Calculated properties

DFT-r2SCAN gives Cu4ZrSe4 (I-42m) (remark: signs depend on the cell's orientation) an electrons' part of the Pockels coefficient (r63) of 3.52 pm/V and an electrons' part of the Pockels coefficient (r41) of 3.49 pm/V.